Calculated properties

The reaction Fe(TMEDA)* + 2 Cl* → Fe vacancy + FeCl2(TMEDA)(g) (TMEDA = tetramethylethylenediamine) at a top Fe atom (originally bonded to 5 Cl) on FeCl$_{2}$(10$\bar{1}$4) slab (simulation cell with a 1.50 nm² cross-section parallel to the surface) was studied in HSE06-D3(BJ)//r²SCAN+rVV10 (remark: not checked against measurements; includes a rearrangement of the surface; the vacancy's form may be peculiar to r2SCAN+rVV10), where its energy cost of releasing the etch product from the surface into the gas phase equals 2.96 eV.

An O atom (bonded to 3 Ga at 1.85 to 1.87 Å) (the higher in coupling of 2 such) in a-In-Ga-O (cation ratio In:Ga = 1:5) (sample 3, generated by quenching, no defect introduced) was studied in r²SCAN with semicore states (remark: such values missed their lab check; a learned potential made the glass), where its nuclear quadrupole coupling constant C_Q of ¹⁷O equals 7.04 MHz.

Pt on Sn's site in rutile SnO2 (space group P42/mnm) (charge +1, spin 1/2, about D2h symmetry, nucleus: Sn with 6 O at 2.06 to 2.07 Å, 4.77 Å from the atom with the most spin, mean of 4 alike) was studied in r²SCAN on HSE06 geometries, where its Voronoi spin population of the atom equals 0.000 electrons.

Within r2SCAN meta-GGA, zinc-blende GaSb is found to have a phonon ω$_{max}$ (216-site supercell, no LO/TO splitting) of 232 cm-1.

A Ga atom (bonded to 1 O at 1.81 Å and 3 N at 1.85 to 2.00 Å; 1.8 Å from the defect's centre; 0.8 Å into the GaN from the interface) at an N dangling bond (backed by three Ga) (charge -1; 0.8 Å into the GaN from the interface) in a stack of SiO$_{2}$/GaN(1$\bar{1}$00) stack was studied in r²SCAN ΔSCF on HSE06 geometries (remark: atoms' shifts narrowly missed their lab check; one small model of the interface), where its Ga 2p core-level shift relative to the mean binding energy inside defect-free GaN equals -1.06 eV.

Within DFT (PBEsol), diffusion of the interstitial O along the Σ3 (111)[1$\bar{1}$0] symmetric tilt grain boundary in CsCl-type RhAl (remark: not checked against measurements) is found to have a migration barrier in the easiest direction minus the bulk's, plus the segregation energy of -1.06 eV.

adsorbed CH$_{3}$Cl on θ-CuAl$_{2}$(101) with mixed Al/Cu termination was studied in RPBE//rev-vdW-DF2 (remark: the same calculation in rev-vdW-DF2 missed its lab check), where its adsorption energy E$_{ads}$ (negative = bound) equals 0.09 eV and its reaction energy to form it from the gases CH$_{4}$, HCl and H$_{2}$ equals 1.03 eV.

Within RPBE, W solute atom in the Σ7 (321)/[$\bar{1}$11] symmetric tilt GB in face-centred cubic Cu (0.96 nm² per solute atom) (remark: only its sign in r2SCAN was checked against measurements) is found to have a Rice-Wang embrittlement energy per solute atom, signed negative for embrittlers and positive for cohesion enhancers, solute at its lowest-energy site on either fracture surface of -0.08 eV.